First-principles data

DFT-r2SCAN gives RuAuCd2H2 [P4/mmm] a density of 11.32 g/cm³, an energy above competing phases of 123 meV/atom, a cohesive energy of 2.73 eV/atom and a states at Fermi level of 0.29 per eV per atom.
PBE0 gives cubic KAsF₆ [Fm3̄m, #225] a calculated least direct gap of 9.23 eV, a density of 2.22 g/cm³ and an energy above competing phases of -234 meV/atom.
DFT-r2SCAN gives marcasite NaO₂ a density of 2.31 g/cm³, an energy above competing phases of -45 meV/atom and a cohesive energy of 3.11 eV/atom. In experiments on it, the density is 2.25 g/cm³ (marcasite type (III), below -77 C).
DFT-r2SCAN gives orthorhombic Ga₆Co₆Hf [Immm, #71] a largest atomic moment of 1.69 μB, a magnetisation of 0.00 T, a size of the spin polarisation at Fermi level of 0.0 % and a lead of parallel spins over the best other order of -12 meV per magnetic atom.
r2SCAN+rVV10 gives Rb6C36ClF5 [Pm] a net moment of 0.00 μB/atom.
DFT-PBE gives monoclinic FeCoF₆ [P2₁/c, #14] a largest atomic moment of 3.78 μB, a magnetisation of 0.00 T and a lead of parallel spins over the best other order of -204 meV per magnetic atom.
optB86b-vdW predicts that orthorhombic PtK₂Te₂ [Immm, #71] has an energy of formation of -0.82 eV/atom.
DFT-HSE06 predicts that monoclinic TcMnSm₂O₆ [P2₁/c, #14] (remark: 4f levels left out) has a calculated band gap of 2.57 eV.
r2SCAN+U fit to orders, Monte Carlo gives hexagonal VRbF₃ [P6₃/mmc, #194] (transition: Néel) a Néel temperature by the fit to orders of 103 K. In experiments on VRbF3 (cubic perovskite, Pm-3m), the Néel temperature is 130 K.
DFT-PBE gives BaMgAu [P-62m] a density of 6.64 g/cm³, an energy above competing phases of -20 meV/atom, a cohesive energy of 2.70 eV/atom and a states at Fermi level of 0.86 per eV per atom.
DFT-r2SCAN predicts that BaSr2Ca4 [I4/mmm] has a volume of 50.1 Å³/atom.
r2SCAN+rVV10 predicts that orthorhombic Ba₃K₂Se₃S₃ [Pmm2, #25] has an energy of formation of -1.71 eV/atom.
DFT-r2SCAN gives tetragonal Sc₂PtBaO₅ [P4/mbm, #127] a density of 7.44 g/cm³, an energy above competing phases of 146 meV/atom and a cohesive energy of 6.15 eV/atom.
a fit to the RPA's screening (on r2SCAN's bands) gives wurtzite BeO [P6₃mc, #186] an inverse range of the screening of 1.54 Å⁻¹.
DFT-PBE predicts that tetragonal Ni₂ErGe₂ [I4/mmm, #139] has a volume of 16.1 Å³/atom.
DFT-r2SCAN gives rhombohedral MoZnN₂ [R3m, #160] a volume of 10.5 Å³/atom.
DFT-HSE06 predicts that Cs2NaTmO3 [C2/m] (remark: 4f levels left out) has a calculated least direct gap of 4.14 eV.
DFT-r2SCAN gives rhombohedral Bi₂SnGa₂ [R3m, #160] a calculated band gap of 0.00 eV.
r2SCAN+D4 predicts that rhombohedral ZrIBr [R3m, #160] has a net moment of 0.00 μB/atom.
DFT-r2SCAN predicts that hexagonal Mn₂V₃Ge₃O [P6₃/mcm, #193] has a density of 7.15 g/cm³, an energy above competing phases of 93 meV/atom and a cohesive energy of 4.52 eV/atom.
DFT-r2SCAN gives tetragonal Fe₂La₂O₃Te₂ [I4/mmm, #139] a density of 6.58 g/cm³, an energy above competing phases of 88 meV/atom and a cohesive energy of 5.46 eV/atom.
DFT-HSE06 gives orthorhombic Cu₄AsTe₃ [Fmm2, #42] a calculated band gap of 0.00 eV.
r2SCAN+U gives orthorhombic TaMnLiO₄ [Imma, #74] a density of 6.28 g/cm³ and an energy above competing phases of 80 meV/atom.
r2SCAN+U gives elpasolite VNaK₂F₆ an energy of formation of -3.19 eV/atom.
PBEsol+DMFT at 600 K with U = 6.7 eV and a fixed double counting predicts that rhombohedral AlGaRh₄Co₂ [R3̄m, #166] (u: 6.7, double counting: fixed, kelvin: 600) has a magnetic ions' share of the states at the poorer edge of the gap by DMFT, taken as 0 if there is no gap or a wide band sets it of 0.0 %.
DFT-r2SCAN gives triclinic LuNaF₄ [P1, #1] a density of 6.56 g/cm³, an energy above competing phases of -41 meV/atom and a cohesive energy of 5.44 eV/atom.
DFT-r2SCAN gives monoclinic Rh₃VGe₂ [P2₁/m, #11] a volume of 14.1 Å³/atom.
r2SCAN+rVV10 gives UO3 [P2/m] an energy of formation of -3.16 eV/atom. As measured, UO3 (δ, Pm-3m) has a formation enthalpy of -3.1461 eV/atom (298 K).
r2SCAN+rVV10 predicts that double perovskite WCuSr₂O₆ has an energy of formation of -2.56 eV/atom.
DFT-r2SCAN gives tetragonal V₂CeCaO₈ [I4̄m2, #119] a density of 4.14 g/cm³, an energy above competing phases of -44 meV/atom and a cohesive energy of 6.27 eV/atom.
r2SCAN+U predicts that NaCrO2(SO4) [P21/m] has a largest atomic moment of 0.71 μB, a magnetisation of 0.00 T and a lead of parallel spins over the best other order of -111.2 meV per magnetic atom.
r2SCAN+rVV10 predicts that tetragonal Bi₃Tl₂O₄Br₃ [P4/mmm, #123] has a bulk modulus of 51 GPa.